Simulation summary

- orthorhombic SrCaMgPAs (Cmc2_1), neutral strontium-on-calcium antisite defect, 60-atom supercell, referenced to the pure elements: DFT (r2SCAN) formation energy 0.21 eV